| Crystal | Symmetry | System | Method | Remark | Result |
|---|---|---|---|---|---|
| intermetallic HfCuGa2 | #63 | - | HSE | - | average volume per atom 15.9 Å3/atom |
| CsKSeF6 | P312 | - | SevenNet-l3i5 (machine-learned potential) | without LO-TO splitting | highest optical phonon frequency at Γ 525 cm^-1 |
| Li4WO5 (lithium tungsten oxide) | #79 | - | GGA-PBEsol | - | polycrystalline shear modulus in the Voigt-Reuss-Hill approximation 61.00 GPa; Young's modulus E in the Hill approximation 143.3 GPa; second-order elastic constant C11 116.3 GPa; second-order elastic constant C12 31.78 GPa; second-order elastic constant C13 57.67 GPa; second-order elastic constant C33 150.2 GPa |
| Ti3AlC2 (titanium aluminum carbide) | #194 | -1% biaxial strain in the (11-20) plane | PET-MAD-S 1.6 (machine-learned potential) | - | average volume per atom 12.6 Å3/atom |
| Y2Pd5PtSi (yttrium palladium platinum silicide) | #8 | - | r²SCAN | - | electronic density of states near the Fermi level (within about 0.2 eV) 0.311 states/eV per atom |
| ErPS4 | I41/amd | - | GGA-PBEsol | - | E_form -0.89 eV per atom |
| Rb2AgBiBr6 (rubidium silver bismuth bromide) | #225 | - | r²SCAN | - | cell parameter a 11.28 Å; mass per unit volume 4.478 g/cm³; avg. NN distance rNN 3.037 Å; shortest Ag–neighbor distance in the first coordination shell 2.792 Å; distance from Ag to its farthest first-shell neighbor 2.792 Å |
| CaSe2 (calcium selenide) | #33 | - | DD-r2SCANH | - | calculated lowest direct bandgap 2.391 eV |
| Li4CoSn2S7 | C2 | - | optB86b-vdW | doubtful: the result may owe much to the strain of another method's geometry | hole effective mass mh* harmonically averaged over directions 4.256 m0 |
| intermetallic HgCu5 | #189 | - | PET-MAD-S 1.6 (machine-learned potential) | without LO-TO splitting | highest optical phonon frequency at Γ 219 cm^-1 |
| MnFeGe2 (manganese iron germanide) | #123 | -1.5% biaxial strain in the (100) plane | GGA-PBEsol | - | net magnetic moment μ 0.16 μB per atom |
| Nb2MoReSe8 (niobium molybdenum rhenium selenide) | #156 | - | r2SCAN+rVV10 | - | electronic density of states near the Fermi level (within about 0.4 eV) 0.509 states/eV per atom |
| Nb5W4 | I4/mmm | -0.5% biaxial strain in the (001) plane | BLYP | - | electronic density of states near the Fermi level (within about 0.2 eV) 0.717 states/eV per atom |
| Al3B3N4P2 | P3m1 | - | r2SCAN+rVV10 | - | mass per unit volume 3.031 g/cm³; avg. NN distance rNN 1.732 Å; cell parameter a 2.901 Å; cell length c 17.39 Å; average distance from the Al site to its first coordination shell 1.832 Å |
| MgZnMo2O8 (magnesium zinc molybdenum oxide) | #3 | - | rSCAN | doubtful | hole effective mass mh* harmonically averaged over directions 2.396 m0 |
| Cs2Hg2Te3 | C2/m | +4.5% shear strain between [100] and [010] | HSE | - | calculated lowest direct bandgap 0.981 eV; strain-induced change in total energy 2.059 meV atom⁻¹; tangential stress 0.331 GPa |